First-principles data

| formula | space group | method | calculated band gap [eV] |
|---|---|---|---|
| Cd4Te3Se | Cm | r2SCAN meta-GGA | 0.92 |
| Y3NbO7 | C222_1 | HSE06 hybrid DFT | 4.41 |